r2SCAN+rVV10 run on Ca3PN(100) with a Co2Si(001) overlayer, lattice match 3 finished: shortest distance across = 1.68 Å, interface dipole = 2.33 eV
r2SCAN+rVV10 run on SrTa2O6(001) with a Nb3Te(110) overlayer finished: shortest distance across = 2.02 Å, interface dipole = 0.190 eV
r2SCAN+rVV10 run on hexagonal MoTe2(0001) with an IrO2(100) overlayer finished: shortest distance across = 2.66 Å, interface dipole = 1.57 eV
r2SCAN+rVV10 run on P63/mmc Tm(10-10) on P-3m1 Pr2O3(01-11) finished: shortest distance across = 2.10 Å, interface dipole = 1.62 eV
r2SCAN+rVV10 run on SnSe2(0001) with a Pt(111) overlayer finished: shortest distance across = 2.37 Å, interface dipole = 0.482 eV
r2SCAN+rVV10 run on Ca2V2O7(001) with a Ta(110) overlayer finished: shortest distance across = 2.00 Å, interface dipole = -0.478 eV
r2SCAN+rVV10 run on Ca2SnO4(010) with a RhSi(111) overlayer finished: shortest distance across = 1.65 Å, interface dipole = 0.134 eV
r2SCAN+rVV10 run on HfPdSn(110) with a Zn(0001) overlayer finished: shortest distance across = 2.58 Å, interface dipole = -0.0237 eV
r2SCAN+rVV10 run on SiS2(100) with a Nb5Se4(100) overlayer finished: shortest distance across = 2.69 Å, interface dipole = 0.277 eV
r2SCAN+rVV10 run on Bi2GeO5(110) with an Al(100) overlayer finished: shortest distance across = 1.75 Å, interface dipole = 1.73 eV
r2SCAN+rVV10 run on Fm-3m YP(100) on Fm-3m SrO(100) finished: shortest distance across = 2.16 Å, interface dipole = 1.63 eV
r2SCAN+rVV10 run on BaSi2O5(100) with a NiGe(101) overlayer finished: shortest distance across = 1.98 Å, interface dipole = 2.37 eV